NbW₂Mo₅ in I4/mmm, neutral Mo antisite on the W site, 32-atom supercell, elemental reference states
functional: HSE06
remark: doubtful: it includes the strain energy of another functional's geometry
energy of formation: 0.06 eV